First-principles data

Task: estimate the PBE0-D3(BJ) result for the gas-phase reaction ZrCl3Br → ZrCl3 + Br (remark: not checked against measurements).
Answer: ΔH_diss(298 K) of the bond 406.6 kJ mol⁻¹ and ΔS of reaction at T = 298 K and p = 1 bar 133 J/(mol K)

Task: estimate the r2SCAN-D4//PBE0-D3(BJ) result for the gas-phase reaction ZnCl(StBu) → ZnCl + StBu (remark: not checked against measurements).
Answer: ΔH_diss(298 K) of the bond 322.5 kJ mol⁻¹

Q: What does ωB97M(2)//PBE0-D3(BJ) give for the gas-phase reaction VBr3 → VBr2 + Br (remark: the program warned about an electronic state)?
A: The ΔH_diss(298 K) of the bond is 283.6 kJ mol⁻¹.

Q: What does r2SCAN-D4//PBE0-D3(BJ) give for the gas-phase reaction Rh(thd)3 → Rh(thd)2 + thd (thd: 2,2,6,6-tetramethyl-3,5-heptanedionato) (remark: not checked against measurements)?
A: The ΔH_diss(298 K) of the bond is 326.5 kJ mol⁻¹.

Task: estimate the r2SCAN-D4//PBE0-D3(BJ) result for the gas-phase reaction Sn(NMe2)2(OiPr)2 → Sn(NMe2)(OiPr)2 + NMe2 (remark: not checked against measurements).
Answer: ΔH_diss(298 K) of the bond 190.5 kJ mol⁻¹

Task: estimate the PBE0-D3(BJ) result for the gas-phase reaction ZrCl4(CO) → ZrCl4 + CO (remark: not checked against measurements).
Answer: ΔH_diss(298 K) of the bond 26.0 kJ mol⁻¹ and ΔS of reaction at T = 298 K and p = 1 bar 129 J/(mol K)

Q: What does CCSD(T)//PBE0-D3(BJ) give for the gas-phase reaction GaMe2(NHEt) → GaMe2 + NHEt (remark: not checked against measurements)?
A: The ΔH_diss(298 K) of the bond is 371.3 kJ mol⁻¹.

Task: estimate the CCSD(T)//PBE0-D3(BJ) result for the gas-phase reaction ZrCl3 → ZrCl2 + Cl (remark: not checked against measurements; a ground state's spin is unsure).
Answer: ΔH_diss(298 K) of the bond 510.2 kJ mol⁻¹

Task: estimate the CCSD(T)//PBE0-D3(BJ) result for the gas-phase reaction GeMe → Ge + Me.
Answer: ΔH_diss(298 K) of the bond 245.6 kJ mol⁻¹

Q: What does CCSD(T)//PBE0-D3(BJ) give for the gas-phase reaction PH2(nPr) → PH2 + nPr?
A: The ΔH_diss(298 K) of the bond is 291.0 kJ mol⁻¹.

Q: What does CCSD(T)//PBE0-D3(BJ) give for the gas-phase reaction SiMe3(GeH3) → SiMe3 + GeH3?
A: The ΔH_diss(298 K) of the bond is 318.0 kJ mol⁻¹.

Q: What does ωB97M-V//PBE0-D3(BJ) give for the gas-phase reaction HfCl3(OH) → HfCl2(OH) + Cl (remark: not checked against measurements)?
A: The ΔH_diss(298 K) of the bond is 508.5 kJ mol⁻¹, the ΔG (298 K, 1 bar) is 467 kJ mol⁻¹, the ΔG (500 K, 1 bar) is 439 kJ mol⁻¹ and the ΔG (700 K, 1 bar) is 411 kJ mol⁻¹.

Q: What does r2SCAN-D4//PBE0-D3(BJ) give for the gas-phase reaction HfEt(OMe)3 → Hf(OMe)3 + Et (remark: not checked against measurements)?
A: The ΔH_diss(298 K) of the bond is 271.2 kJ mol⁻¹.

Q: What does r2SCAN-D4//PBE0-D3(BJ) give for the gas-phase reaction AlMe2(SiCl3) → AlMe2 + SiCl3 (remark: not checked against measurements)?
A: The ΔH_diss(298 K) of the bond is 282.7 kJ mol⁻¹.

Q: What does ωB97M-V//PBE0-D3(BJ) give for the gas-phase reaction TiF(OMe)3 → TiF(OMe)2 + OMe (remark: not checked against measurements; unsure, as CCSD(T) disagrees)?
A: The ΔH_diss(298 K) of the bond is 376.4 kJ mol⁻¹, the ΔG (298 K, 1 bar) is 321 kJ mol⁻¹, the ΔG (500 K, 1 bar) is 280 kJ mol⁻¹ and the ΔG (700 K, 1 bar) is 239 kJ mol⁻¹.

Q: What does PBE0-D3(BJ) give for the gas-phase reaction GeCl3(NHiPr) → GeCl3 + NHiPr (remark: not checked against measurements)?
A: The ΔH_diss(298 K) of the bond is 315.1 kJ mol⁻¹ and the ΔS of reaction at T = 298 K and p = 1 bar is 192 J/(mol K).

Task: estimate the ωB97M(2)//PBE0-D3(BJ) result for the gas-phase reaction AlBr3(PH3) → AlBr3 + PH3 (remark: this method missed its lab check).
Answer: ΔH_diss(298 K) of the bond 73.8 kJ mol⁻¹

Q: What does r2SCAN-D4//PBE0-D3(BJ) give for the gas-phase reaction Ga(allyl)Me2 → GaMe2 + allyl (remark: not checked against measurements)?
A: The ΔH_diss(298 K) of the bond is 225.3 kJ mol⁻¹.

Q: What does ωB97M(2)//PBE0-D3(BJ) give for the gas-phase reaction Si(NEtMe)(OMe)3 → Si(NEtMe)(OMe)2 + OMe (remark: not checked against measurements)?
A: The ΔH_diss(298 K) of the bond is 513.2 kJ mol⁻¹.

Task: estimate the ωB97M-V//PBE0-D3(BJ) result for the gas-phase reaction TiMe → Ti + Me (remark: a ground state's spin is unsure).
Answer: ΔH_diss(298 K) of the bond 209.6 kJ mol⁻¹, ΔG (298 K, 1 bar) 176 kJ mol⁻¹, ΔG (500 K, 1 bar) 152 kJ mol⁻¹ and ΔG (700 K, 1 bar) 129 kJ mol⁻¹

Q: What does r2SCAN-D4//PBE0-D3(BJ) give for the gas-phase reaction NiCl2(tmeda) → NiCl(tmeda) + Cl (tmeda: tetramethylethylenediamine)?
A: The ΔH_diss(298 K) of the bond is 370.9 kJ mol⁻¹.

Task: estimate the ωB97M-V//PBE0-D3(BJ) result for the gas-phase reaction In(guan)3 → In(guan)2 + guan (guan: N,N'-diisopropyl-2-dimethylamidoguanidinato) (remark: not checked against measurements).
Answer: ΔH_diss(298 K) of the bond 345.7 kJ mol⁻¹, ΔG (298 K, 1 bar) 269 kJ mol⁻¹, ΔG (500 K, 1 bar) 215 kJ mol⁻¹ and ΔG (700 K, 1 bar) 163 kJ mol⁻¹

Q: What does ωB97M-V//PBE0-D3(BJ) give for the gas-phase reaction Ge(CF3)Cl3 → GeCl3 + CF3?
A: The ΔH_diss(298 K) of the bond is 284.7 kJ mol⁻¹, the ΔG (298 K, 1 bar) is 229 kJ mol⁻¹, the ΔG (500 K, 1 bar) is 189 kJ mol⁻¹ and the ΔG (700 K, 1 bar) is 150 kJ mol⁻¹.

Q: What does ωB97M(2)//PBE0-D3(BJ) give for the gas-phase reaction ZnCl(NMe2) → ZnCl + NMe2 (remark: not checked against measurements)?
A: The ΔH_diss(298 K) of the bond is 285.7 kJ mol⁻¹.